DFT results

Calculations on the reaction Mo(PhEt)2 → Mo(PhEt)* + PhEt (Mo(PhEt)2 = bis(ethylbenzene)molybdenum) on non-crystalline HfO2 with 6.7 surface OH groups per square nanometer (supercell area 1.19 nm², p_gas = 10 Pa) with transition-state theory on rev-vdW-DF2//r2SCAN+rVV10 (remark: this method missed its lab check on sticking probabilities; a lower path may exist; an approximate top, which may be no true saddle; crowded by its periodic images; its electronic state is in doubt; one patch of a glass that a learned potential made; the saddle covers only part of the step; with estimated vibrations) yield a lg(r_net / s⁻¹) per site, competing pathways excluded, T = 150 °C of -15.3, a lg(r_net / s⁻¹) per site, competing pathways excluded, T = 250 °C of -12.8, a lg(r_net / s⁻¹) per site, competing pathways excluded, T = 350 °C of -11.0 and a lg(r_net / s⁻¹) per site, competing pathways excluded, T = 450 °C of -9.8.
Calculations on the reaction HfCp2Me2 → C12H15Hf* + H* (by C-H scission; HfCp2Me2 = bis(cyclopentadienyl)dimethylhafnium) at a full inhibitor layer of trimethoxy(propyl)silane (bound by Si(nPr)(OMe)3 → SiC6H15O3* + ½ H2; 1.9 per nm²) on clean ruthenium (0001) surface (supercell area 1.57 nm², p_gas = 10 Pa) with transition-state theory on rev-vdW-DF2//r2SCAN+rVV10 (remark: not checked against measurements; an unconfirmed saddle; assumes that the H is carried off; the inhibitors move aside, over an unknown barrier; with estimated vibrations) yield a lg(r_net / s⁻¹) per site, competing pathways excluded, T = 150 °C of -11.3, a lg(r_net / s⁻¹) per site, competing pathways excluded, T = 250 °C of -9.8 and a lg(r_net / s⁻¹) per site, competing pathways excluded, T = 350 °C of -8.7.
Calculations on the reaction Ru(cymene)(chd·H)* + H2 → Ru(chd·H)(H2)* + cymene (with the co-reactant's H-H bond parted) on AlN(0001), with NH2 on three in four of the top Al atoms and NH3 on the rest, carrying the product of N-H* + Ru(cymene)(chd) → N-Ru(cymene)(chd·H)* (supercell area 1.00 nm², p_gas = 10 Pa) with transition-state theory on optB88-vdW//r2SCAN+rVV10 (remark: not checked against measurements; a lower path may exist; crowded by its periodic images; the ligand could probably leave far faster unaided; the polar slab has an unscreened field; the precursor's own reaction is doubtful; the reference surface relaxed to a lower form) yield a lg(r_net / s⁻¹) per site, competing pathways excluded, T = 150 °C of 4.0, a lg(r_net / s⁻¹) per site, competing pathways excluded, T = 250 °C of 4.1, a lg(r_net / s⁻¹) per site, competing pathways excluded, T = 350 °C of 4.3 and a lg(r_net / s⁻¹) per site, competing pathways excluded, T = 450 °C of 4.4.
With transition-state theory on rev-vdW-DF2//r2SCAN+rVV10, we obtain for the reaction HfCl4 → HfCl3* + Cl* at a full inhibitor layer of ethanol (bound by EtOH → C2H5O* + ½ H2; 5.4 per nm²), less one molecule per cell, on clean cobalt (0001) surface (supercell area 1.47 nm², p_gas = 10 Pa) (remark: not checked against measurements; from a constrained structure, not a true saddle; the inhibitors move aside, over an unknown barrier; the reference layer relaxed to a lower form; the top may be a constrained point on the way into the layer; with estimated vibrations) a lg(r_net / s⁻¹) per site, competing pathways excluded, T = 150 °C of -3.4 and a lg(r_net / s⁻¹) per site, competing pathways excluded, T = 250 °C of -2.8.
With transition-state theory on rev-vdW-DF2//r2SCAN+rVV10, we obtain for the reaction [CHO2]* + Ru(tmm)(CO)3 → [CHO2]Ru(tmm)(CO)2* + CO (Ru(tmm)(CO)3 = tricarbonyl(trimethylenemethane)ruthenium) at a full inhibitor layer of HCOOH (bound by HCOOH → CHO2* + ½ H2; 6.7 per nm²) on clean copper (111) surface (supercell area 1.48 nm², p_gas = 10 Pa) (remark: not checked against measurements; an unconfirmed saddle; with estimated vibrations) a lg(r_net / s⁻¹) per site, competing pathways excluded, T = 150 °C of -16.9, a lg(r_net / s⁻¹) per site, competing pathways excluded, T = 250 °C of -13.9 and a lg(r_net / s⁻¹) per site, competing pathways excluded, T = 350 °C of -11.8.
Calculations on the reaction MoCl5 → MoCl4* + Cl* at a full inhibitor layer of benzoic acid (bound by PhCOOH + OH* → C7H5O2* + H2O; 4.5 per nm²), less one molecule per cell, on non-crystalline Al2O3 with 7.2 surface OH groups per square nanometer (supercell area 1.11 nm², p_gas = 10 Pa) with transition-state theory on rev-vdW-DF2//r2SCAN+rVV10 (remark: not checked against measurements; a product has no bond to the surface, and might desorb; a surface atom is drawn up, over an unknown barrier; from a constrained structure, not a true saddle; one patch of a glass that a learned potential made; the product can fall back, so it assumes a further step that takes 1 s; the slab has a lower form; with estimated vibrations) yield a lg(r_net / s⁻¹) per site, competing pathways excluded, T = 250 °C of -9.4, a lg(r_net / s⁻¹) per site, competing pathways excluded, T = 400 °C of -8.1 and a lg(r_net / s⁻¹) per site, competing pathways excluded, T = 550 °C of -8.9.
Calculations on the reaction Mo(NtBu)2(NMe2)* + H2 → MoH(NtBu)(NHtBu)(NMe2)* on hydroxylated monoclinic ZrO2(-111), with 4.5 bridging OH per nm², carrying the product of O-H* + Mo(NtBu)2(NMe2)2 → O-Mo(NtBu)2(NMe2)* + HNMe2 (supercell area 1.33 nm², p_gas = 10 Pa) with transition-state theory on HSE06-D3(BJ)//r2SCAN+rVV10 (remark: not checked against measurements; the product can fall back, so it assumes a further step that takes 1 s; with estimated vibrations) yield a lg(r_net / s⁻¹) per site, competing pathways excluded, T = 150 °C of -16.9, a lg(r_net / s⁻¹) per site, competing pathways excluded, T = 250 °C of -13.8, a lg(r_net / s⁻¹) per site, competing pathways excluded, T = 350 °C of -13.3 and a lg(r_net / s⁻¹) per site, competing pathways excluded, T = 450 °C of -13.1.
Calculations on the reaction C6H13S* + H2 → HexSH + H* at a full inhibitor layer of hexanethiol (bound by HexSH → C6H13S* + ½ H2; 5.6 per nm²) on clean (100) surface of TiN (supercell area 1.78 nm², p_gas = 10 Pa) with transition-state theory on rev-vdW-DF2//r2SCAN+rVV10 (remark: r2SCAN+rVV10 missed its lab check on layers' densities and losses; a higher saddle may lie on the way; with estimated vibrations) yield a lg(r_net / s⁻¹) per site, competing pathways excluded, T = 150 °C of -16.1, a lg(r_net / s⁻¹) per site, competing pathways excluded, T = 250 °C of -11.2, a lg(r_net / s⁻¹) per site, competing pathways excluded, T = 350 °C of -7.9 and a lg(r_net / s⁻¹) per site, competing pathways excluded, T = 450 °C of -5.7.
With transition-state theory on r2SCAN+rVV10, we obtain for the reaction HfCp(NMe2)3 → C11H22HfN3* + H* (by C-H scission; HfCp(NMe2)3 = (cyclopentadienyl)tris(dimethylamido)hafnium) on clean iridium (111) surface (supercell area 1.02 nm², p_gas = 10 Pa) (remark: this method missed its lab check on sticking probabilities; assumes that the H is carried off; crowded by its periodic images; the adsorbed molecule has a nearly broken bond) a lg(r_net / s⁻¹) per site, competing pathways excluded, T = 150 °C of 2.3, a lg(r_net / s⁻¹) per site, competing pathways excluded, T = 250 °C of 3.9, a lg(r_net / s⁻¹) per site, competing pathways excluded, T = 350 °C of 4.0 and a lg(r_net / s⁻¹) per site, competing pathways excluded, T = 450 °C of 4.0.
With transition-state theory on optB88-vdW//r2SCAN+rVV10, we obtain for the reaction O-H* + HfCp(NMe2)3 → O-Hf(C5H5)(NMe2)2* + HNMe2 (HfCp(NMe2)3 = (cyclopentadienyl)tris(dimethylamido)hafnium) on hydroxylated wurtzite ZnO(0001) (5.6 bridging OH/nm²) (supercell area 1.08 nm², p_gas = 10 Pa) (remark: r2SCAN+rVV10 missed its lab check on sticking probabilities; a lower path may exist; a lower, reacted state exists; includes a rearrangement of the surface; other bonds change too; the adsorbed molecule has a nearly broken bond; the polar slab has an unscreened field) a lg(r_net / s⁻¹) per site, competing pathways excluded, T = 150 °C of 4.1, a lg(r_net / s⁻¹) per site, competing pathways excluded, T = 250 °C of 4.1, a lg(r_net / s⁻¹) per site, competing pathways excluded, T = 350 °C of 4.0 and a lg(r_net / s⁻¹) per site, competing pathways excluded, T = 450 °C of 4.0.
Calculations on the reaction N-H* + MoCl5 → N-MoCl4* + HCl at a full inhibitor layer of phenol (bound by phenol → C6H5O* + H*; 1.7 per nm²) on amorphous Si3N4 with 4.3×10¹⁴ cm⁻² NH2 and 4.3×10¹⁴ cm⁻² NH (supercell area 1.16 nm², p_gas = 10 Pa) with transition-state theory on rev-vdW-DF2//r2SCAN+rVV10 (remark: not checked against measurements; its edge-sharing tetrahedra may be unusually reactive; one patch of a glass that a learned potential made; the slab has a lower form; with estimated vibrations) yield a lg(r_net / s⁻¹) per site, competing pathways excluded, T = 250 °C of 2.1, a lg(r_net / s⁻¹) per site, competing pathways excluded, T = 400 °C of 1.2 and a lg(r_net / s⁻¹) per site, competing pathways excluded, T = 550 °C of 0.6.
With transition-state theory on r2SCAN+rVV10, we obtain for the reaction O-[C3H9Si]* + SiH2I2 → O-SiH2I* + [C3H9Si]I at a full inhibitor layer of (dimethylamino)trimethylsilane (bound by SiMe3(NMe2) + H* → SiC3H9* + C2H7N; 2.8 per nm²), less one molecule per cell, on amorphous SiO2 with 4.1 OH per nm² (1.45 nm² cell, gas at 10 Pa) (remark: not checked against measurements; one patch of a glass that a learned potential made; the slab has a lower form; with estimated vibrations) a lg(r_net / s⁻¹) per site, competing pathways excluded, T = 250 °C of -19.3, a lg(r_net / s⁻¹) per site, competing pathways excluded, T = 400 °C of -15.2 and a lg(r_net / s⁻¹) per site, competing pathways excluded, T = 550 °C of -12.6.
Calculations on the reaction O-[C3H9Si]* + TiCl4 → O-TiCl3* + [C3H9Si]Cl at a full inhibitor layer of (dimethylamino)trimethylsilane (bound by SiMe3(NMe2) + H* → SiC3H9* + C2H7N; 3.4 per nm²) on non-crystalline TiO2 with 4.1 surface OH groups per square nanometer (supercell area 1.46 nm², p_gas = 10 Pa) with transition-state theory on rev-vdW-DF2//r2SCAN+rVV10 (remark: not checked against measurements; one patch of a glass that a learned potential made; with estimated vibrations) yield a lg(r_net / s⁻¹) per site, competing pathways excluded, T = 150 °C of -8.9, a lg(r_net / s⁻¹) per site, competing pathways excluded, T = 250 °C of -7.5 and a lg(r_net / s⁻¹) per site, competing pathways excluded, T = 350 °C of -6.4.
With transition-state theory on r2SCAN+rVV10, we obtain for the reaction Cl* + MoOCl4 → MoOCl5* (bound by one of its O in the place of that Cl) on Cl-capped silicon (100)-(2×1) surface, one Cl on each atom of the dimers (supercell area 1.18 nm², p_gas = 10 Pa) (remark: this method missed its lab check on sticking probabilities; the product can fall back, so it assumes a further step that takes 1 s; with estimated vibrations) a lg(r_net / s⁻¹) per site, competing pathways excluded, T = 150 °C of -13.0, a lg(r_net / s⁻¹) per site, competing pathways excluded, T = 250 °C of -12.9, a lg(r_net / s⁻¹) per site, competing pathways excluded, T = 350 °C of -12.9 and a lg(r_net / s⁻¹) per site, competing pathways excluded, T = 450 °C of -12.8.
Calculations on the reaction O-H* + SiMe3(NMe2) → O-SiMe3* + HNMe2 (SiMe3(NMe2) = (dimethylamino)trimethylsilane) on non-crystalline Ta2O5 with 4.7 surface OH groups per square nanometer (supercell area 1.27 nm², p_gas = 10 Pa) with transition-state theory on HSE06-D3(BJ)//r2SCAN+rVV10 (remark: r2SCAN+rVV10 missed its lab check on sticking probabilities; a lower path may exist; one patch of a glass that a learned potential made; the slab has a lower form) yield a lg(r_net / s⁻¹) per site, competing pathways excluded, T = 150 °C of 4.2, a lg(r_net / s⁻¹) per site, competing pathways excluded, T = 250 °C of 3.3, a lg(r_net / s⁻¹) per site, competing pathways excluded, T = 350 °C of 2.3 and a lg(r_net / s⁻¹) per site, competing pathways excluded, T = 450 °C of 1.5.
Calculations on the reaction butanal → C4H7O* + H* (by C-H scission, with the H going to the surface's N) on distorted cubic TaN(100), bare (supercell area 1.54 nm², p_gas = 10 Pa) with transition-state theory on rev-vdW-DF2//r2SCAN+rVV10 (remark: this method missed its lab check on sticking probabilities; a bond of the adsorbed molecule is much longer than in the gas; its electronic state is in doubt; the ideal slab's distortion is peculiar to this cell; the product can fall back, so it assumes a further step that takes 1 s) yield a lg(r_net / s⁻¹) per site, competing pathways excluded, T = 150 °C of -12.7, a lg(r_net / s⁻¹) per site, competing pathways excluded, T = 250 °C of -10.4, a lg(r_net / s⁻¹) per site, competing pathways excluded, T = 350 °C of -8.9 and a lg(r_net / s⁻¹) per site, competing pathways excluded, T = 450 °C of -7.9.
With transition-state theory on r2SCAN+rVV10, we obtain for the reaction Mo(CO)2(NO)* + H2 → MoH(CO)2(NO)* + H* (with that H on an atom that held the fragment) on amorphous WO3 with 4.1 OH per nm² (a model of tungsten's native oxide), carrying the product of O-H* + Mo(MeCp)(CO)2(NO) → O-Mo(CO)2(NO)* + MeCpH (supercell area 1.46 nm², p_gas = 10 Pa) (remark: not checked against measurements; a lower path may exist; includes a rearrangement of the surface; one patch of a glass that a learned potential made; the path was followed in a higher electronic state; the precursor's own reaction is doubtful; the product can fall back, so it assumes a further step that takes 1 s; with estimated vibrations) a lg(r_net / s⁻¹) per site, competing pathways excluded, T = 150 °C of -20.5, a lg(r_net / s⁻¹) per site, competing pathways excluded, T = 250 °C of -18.3, a lg(r_net / s⁻¹) per site, competing pathways excluded, T = 350 °C of -16.8 and a lg(r_net / s⁻¹) per site, competing pathways excluded, T = 450 °C of -15.7.
Calculations on the reaction MoCl5 → MoCl4* + Cl* at a full inhibitor layer of phenylphosphonic acid (bound by PhPO3H2 → PC6H6O3* + ½ H2; 2.0 per nm²) on bare W(110) (1.48 nm² cell, gas at 10 Pa) with transition-state theory on rev-vdW-DF2//r2SCAN+rVV10 (remark: not checked against measurements; from a constrained structure, not a true saddle; the adsorbed precursor is ionized, so this holds only at about one per cell; with estimated vibrations) yield a lg(r_net / s⁻¹) per site, competing pathways excluded, T = 250 °C of -13.9, a lg(r_net / s⁻¹) per site, competing pathways excluded, T = 400 °C of -8.3 and a lg(r_net / s⁻¹) per site, competing pathways excluded, T = 550 °C of -5.0.
Calculations on the reaction Ru(tmm)(CO)3 → Ru(tmm)(CO)3* (between the inhibitors; Ru(tmm)(CO)3 = tricarbonyl(trimethylenemethane)ruthenium) at a full inhibitor layer of bis(dimethylamino)dimethylsilane (bound by SiMe2(NMe2)2 → SiC6H17N2* + ½ H2; 2.0 per nm²) on bare Mo(110) (1.54 nm² cell, gas at 10 Pa) with transition-state theory on optB88-vdW//r2SCAN+rVV10 (remark: not checked against measurements; from a constrained structure, not a true saddle; the inhibitors move aside, over an unknown barrier; the top may be a constrained point on the way into the layer; with estimated vibrations) yield a lg(r_net / s⁻¹) per site, competing pathways excluded, T = 250 °C of 2.5 and a lg(r_net / s⁻¹) per site, competing pathways excluded, T = 350 °C of 1.7.
Calculations on the reaction HfCl4 → HfCl3* + Cl* at a full inhibitor layer of (dimethylamino)trimethylsilane (bound by SiMe3(NMe2) → SiC5H14N* + H*; 2.7 per nm²), less one molecule per cell, on clean CoSi2(111) terminated by a Si-Co-Si trilayer (supercell area 1.10 nm², p_gas = 10 Pa) with transition-state theory on r2SCAN+rVV10 (remark: not checked against measurements; from a constrained structure, not a true saddle; the product can fall back, so it assumes a further step that takes 1 s; the top may be a constrained point on the way into the layer; with estimated vibrations) yield a lg(r_net / s⁻¹) per site, competing pathways excluded, T = 150 °C of -0.7, a lg(r_net / s⁻¹) per site, competing pathways excluded, T = 250 °C of -3.0 and a lg(r_net / s⁻¹) per site, competing pathways excluded, T = 350 °C of -4.6.
Calculations on the reaction O-H* + Mo(NtBu)2(NMe2)2 → O-Mo(NtBu)(NHtBu)(NMe2)2* (Mo(NtBu)2(NMe2)2 = bis(tert-butylimido)bis(dimethylamido)molybdenum) on native cobalt oxide, modelled as wurtzite CoO(0001) with 5.7 bridging OH/nm² (supercell area 1.40 nm², p_gas = 10 Pa) with transition-state theory on optB88-vdW//r2SCAN+rVV10 (remark: r2SCAN+rVV10 missed its lab check on sticking probabilities; the product can fall back, so it assumes a further step that takes 1 s; this method nearly closes the oxide's gap; with estimated vibrations) yield a lg(r_net / s⁻¹) per site, competing pathways excluded, T = 150 °C of 4.1, a lg(r_net / s⁻¹) per site, competing pathways excluded, T = 250 °C of 1.4, a lg(r_net / s⁻¹) per site, competing pathways excluded, T = 350 °C of -2.0 and a lg(r_net / s⁻¹) per site, competing pathways excluded, T = 450 °C of -4.4.
With transition-state theory on optB88-vdW//r2SCAN+rVV10, we obtain for the reaction Ru(EtCp)(dmpd) → Ru(EtCp)* + dmpd* (Ru(EtCp)(dmpd) = (2,4-dimethylpentadienyl)(ethylcyclopentadienyl)ruthenium) on clean platinum (111) surface (supercell area 1.07 nm², p_gas = 10 Pa) (remark: r2SCAN+rVV10 missed its lab check on sticking probabilities; a higher saddle may lie on the way; crowded by its periodic images; its electronic state is in doubt; the adsorbed molecule has a nearly broken bond; the saddle may be that of another motion; with estimated vibrations) a lg(r_net / s⁻¹) per site, competing pathways excluded, T = 150 °C of 0.1, a lg(r_net / s⁻¹) per site, competing pathways excluded, T = 250 °C of 2.7, a lg(r_net / s⁻¹) per site, competing pathways excluded, T = 350 °C of 3.2 and a lg(r_net / s⁻¹) per site, competing pathways excluded, T = 450 °C of 2.9.
Calculations on the reaction O-H* + Ru(dmbd)(CO)3 → O-Ru(CO)3(dmbd·H)* (Ru(dmbd)(CO)3 = tricarbonyl(2,3-dimethylbutadiene)ruthenium) on non-crystalline InGaZnO4 with 6.9 surface OH groups per square nanometer (supercell area 1.16 nm², p_gas = 10 Pa) with transition-state theory on rev-vdW-DF2//r2SCAN+rVV10 (remark: this method missed its lab check on sticking probabilities; a lower path may exist; one patch of a glass that a learned potential made; the product can fall back, so it assumes a further step that takes 1 s; the slab has a lower form; with estimated vibrations) yield a lg(r_net / s⁻¹) per site, competing pathways excluded, T = 150 °C of -20.7, a lg(r_net / s⁻¹) per site, competing pathways excluded, T = 250 °C of -19.7, a lg(r_net / s⁻¹) per site, competing pathways excluded, T = 350 °C of -19.0 and a lg(r_net / s⁻¹) per site, competing pathways excluded, T = 450 °C of -18.5.
Calculations on the reaction O-H* + MoO2Cl2 → O-MoO2Cl* + HCl at a full inhibitor layer of pyridine (bound by pyridine → C5H4N* + H*; 2.0 per nm²), less one molecule per cell, on amorphous MoO3 with 4.1 × 10¹⁴ OH/cm² (model of Mo native oxide) (supercell area 1.46 nm², p_gas = 10 Pa) with transition-state theory on optB88-vdW//r2SCAN+rVV10 (remark: not checked against measurements; a lower path may exist; a structure isn't fully relaxed; from a constrained structure, not a true saddle; its electronic state is in doubt; one patch of a glass that a learned potential made; the constraint may raise the top; with estimated vibrations) yield a lg(r_net / s⁻¹) per site, competing pathways excluded, T = 250 °C of 0.0, a lg(r_net / s⁻¹) per site, competing pathways excluded, T = 400 °C of -0.2 and a lg(r_net / s⁻¹) per site, competing pathways excluded, T = 550 °C of -0.3.